Computed values

Q: What does DFT (LDA) give for tetragonal ordered Hf1.5Zr1.5Ru2Ir (No. 123)?
A: The average DOS within approximately ±0.4 eV of the Fermi level is 0.608 states/eV per atom.

Q: What does rVV10 give for triclinic C28H26N4S4 (No. 2) (at 1.5 GPa) (remark: doubtful: the cell isn't fully relaxed)?
A: The minimum optical phonon frequency ω_min at the Γ point (imaginary modes negative) is 41.66 cm⁻¹.

Task: estimate the mBEEF result for hexagonal Rh3V (No. 194).
Answer: average DOS within approximately ±0.2 eV of the Fermi level 0.550 states/eV per atom

Task: estimate the PBEsol+SOC result for hexagonal SnCuU (No. 194).
Answer: average DOS within approximately ±0.2 eV of the Fermi level 1.587 states/eV per atom, largest local magnetic moment (spin contribution) 2.097 Bohr magnetons and largest magnitude of the atomic orbital moment μ_L 1.103 Bohr magnetons

Q: What does DFT (r2SCAN) give for monoclinic MgLi2SiS2Te2 (No. 5)?
A: The average electron effective mass is 0.55 m₀.

Q: What does SCAN give for orthorhombic aluminum tetraoxycarbide (No. 36) (uniaxial [100] strain of +1%)?
A: The 50th-percentile optical transition energy is 9.747 eV, the strain energy E_s is 0.816 meV/atom and the uniaxial tensile stress (negative in compression) is 2.310 GPa.

Task: estimate the vdW-DF2 result for α-krypton difluoride (at 0.5 GPa) (remark: doubtful).
Answer: hole effective mass (harmonic mean over directions) 3.802 m₀

Task: estimate the hybrid DFT (HSE06) result for trigonal MoCsSO6 (No. 149) (remark: doubtful: it includes the strain energy of another functional's geometry).
Answer: formation energy from the elements -1.47 eV/atom

Task: estimate the MACE-MPA-0 (machine-learned potential) result for orthorhombic MnPtNi2 (No. 47).
Answer: G_Hill 81.12 GPa, Hill-averaged Young's modulus 211.7 GPa, highest zone-center phonon frequency of the computed cell 230.4 cm⁻¹, Poisson's ratio (Hill) 0.305, aggregate compressional wave velocity V_P 4.947 km s⁻¹ and isotropic aggregate V_S 2.621 km s⁻¹

Task: estimate the DFT (PBEsol) result for trigonal Al4B2P5Sb (No. 156) (remark: doubtful).
Answer: average DOS within approximately ±0.4 eV of the Fermi level 0.138 states/eV per atom

Task: estimate the DFT (r2SCAN) result for orthorhombic Ta3TiB4 (No. 25).
Answer: distance from Ta to its farthest first-shell neighbor 2.593 Å

Q: What does TM give for rhombohedral ordered TaSe0.75S1.25 (No. 160)?
A: The average DOS within approximately ±0.4 eV of the Fermi level is 0.464 states/eV per atom.

Task: estimate the HSEsol+SOC result for CsScH2P2O8 (P21/c) (+1.5% uniaxial strain along [100]).
Answer: calculated energy band gap 7.04 eV

Q: What does DFT (PBEsol) give for tetragonal GaCd2CuS4 (No. 121)?
A: The average electron effective mass is 0.10 m₀.

Task: estimate the DFT (LDA) result for rhombohedral Bi2CaS4 (No. 166).
Answer: V/N 23.8 Å3/atom

Task: estimate the DFT (PBEsol) result for tetragonal Tl2VF4 (No. 139).
Answer: calculated energy band gap 0.00 eV